Compound, System, Functional, Result
isolated Xe⁰–La⁰ atom pair, lowest-energy electronic state found, scalar-relativistic r²SCAN, highest occupied orbital eigenvalue εH at 3.75 Å -2.82 eV
an isolated pair of neutral N and Rb atoms, lowest electronic state found, scalar-relativistic r²SCAN, highest occupied orbital eigenvalue εH at 0.15 Å -4.11 eV; highest occupied orbital eigenvalue εH at 0.2 Å -4.06 eV; highest occupied orbital eigenvalue εH at 0.25 Å -3.89 eV; highest occupied orbital eigenvalue εH at 0.3 Å -4.68 eV; highest occupied orbital eigenvalue εH at 0.35 Å -4.40 eV; highest occupied orbital eigenvalue εH at 0.4 Å -4.09 eV